BiLaBaO4 (Imma, No. 74) by r2SCAN shifted to the HSE06 gap => direct-transition absorption onset at α = 1 × 10⁴ cm⁻¹ 3.82 eV, computed E_onset − Eg 0.82 eV, direct-transition absorption onset at α = 10 × 10⁴ cm⁻¹ 4.32 eV, α at 589 nm (direct transitions only) 0.00 per μm, limiting efficiency of a 0.5-micrometre-thick solar cell based on the direct absorption spectrum 0.5 %